{"compound": "RP-type layered perovskite Sr5Hf4O13", "system": "Cmc21, zero stress, ideal RP cell axes, a ≤ b", "method": "LDA", "remark": "not checked against measurements", "mean bond angle at the anions that join octahedra [degrees]": 156.3, "largest deviation of a cell angle from 90° [degrees]": 0.2}